HSE06 gives As substituting for Pb (6-fold site) in Pb3O4 [P42/mbc] (1 in 12) a calculated maximum gap around the Fermi energy of 1.087 eV and a calculated energy gap between occupied and unoccupied states of 0.000 eV. Experimentally, undoped Pb3O4 (red lead, P42/mbc) has a band gap of 2.25 eV.